Calculated properties

Task: estimate the r²SCAN+rVV10 result for a gain peak (mostly the symmetric C-H stretch of CH2 bonded to C and Mo) in the infrared difference spectrum (after less before, reacting groups only, field normal to the surface, 20 cm-1 line width) of the step O-MoCl4* + BEt3 → O-MoEtCl3* + BEt2Cl (earlier: MoCl5 binds at O-H and loses Cl as HCl) on α-cristobalite SiO2(101) with 4.9 single silanols per nm² (1.6 nm² cell) (remark: such values missed their lab check in r2SCAN+rVV10; the product may have lower forms).
Answer: harmonic wavenumber 3083 cm-1

Q: What does rev-vdW-DF2 give for the band of the bend of NH bonded to three Ti (9 modes per cell) at the reacting site after the step N-H* + MoO2Cl2 → N-MoO2Cl* + HCl on TiN(111) terminated with a complete NH layer continuing the N sublattice (simulation cell of 0.9 nm²) (remark: such values missed their lab check in r2SCAN+rVV10; an idealized termination; the product may have lower forms)?
A: The harmonic freq. (intensity-weighted avg.) is 667 cm-1.